DFT results

| formula | system | method | remark | segregation energy from a substitutional site in bulk NiSi2 (negative if bound) [eV] |
|---|---|---|---|---|
| W on the Ni site at the Σ11 (113)[1$\bar{1}$0] symmetric tilt grain boundary in fluorite NiSi$_{2}$ | Ni substitutional site, 1.9 Å off the boundary plane, 1 solute/0.72 nm² | DFT-r2SCAN | not checked against measurements | 0.22 |